Computed values

1. gaseous MoCl2: ωB97M-V//PBE0-D3(BJ) ground-state spin multiplicity 5
2. gaseous ReCp(vtms)(CO)2, vtms: vinyltrimethylsilane: ωB97M-V//PBE0-D3(BJ) ground-state spin multiplicity 1
3. gaseous MoOI2⁻, anion of: diiodooxomolybdenum: ωB97M-V//ωB97X-D3(BJ) ground-state spin multiplicity 2
4. gaseous IrOI2⁺, cation of: diiodooxoiridium: ωB97M-V//ωB97X-D3(BJ) (remark: a ground state's spin is unsure) ground-state spin multiplicity 1
5. gaseous MoCl5(thf), thf: tetrahydrofuran: ωB97M-V//PBE0-D3(BJ) ground-state spin multiplicity 2
6. gaseous RuCl(CO)3⁺, cation of: tricarbonylchlororuthenium: ωB97M-V//ωB97X-D3(BJ) ground-state spin multiplicity 1
7. gaseous Au(N2)⁺, rearranged, cation of: (dinitrogen)gold: ωB97M-V//ωB97X-D3(BJ) ground-state spin multiplicity 1
8. gaseous Rh(MeCp)(CO)⁻, anion of: carbonyl(methylcyclopentadienyl)rhodium: ωB97M-V//ωB97X-D3(BJ) ground-state spin multiplicity 2
9. gaseous OsF2⁺, cation of: osmium difluoride: ωB97M-V//ωB97X-D3(BJ) ground-state spin multiplicity 6
10. gaseous Ir(O2CH)3⁻, anion of: tris(formato)iridium: ωB97M-V//ωB97X-D3(BJ) ground-state spin multiplicity 2
11. gaseous NbO(OMe)⁺, cation of: methoxooxoniobium: ωB97M-V//ωB97X-D3(BJ) ground-state spin multiplicity 2
12. gaseous TiBr3⁺, cation of: titanium tribromide: ωB97M-V//ωB97X-D3(BJ) ground-state spin multiplicity 1